Calculated properties

| compound | symmetry | method | DOS near EF (about ±0.2 eV) [states/eV per atom] |
|---|---|---|---|
| Ba₂SnBiO₆ | Fm-3m | hybrid DFT (HSE06) | 0.096 |